Calculated properties

With r2SCAN+rVV10, we obtain for Ni2Se3 (space group R-3m) a volume per atom of 17.4 Å³ per atom.
Calculations on C2HfN2W3 (space group C2/m) with DFT-PBEsol yield a formation enthalpy of -0.46 eV atom⁻¹.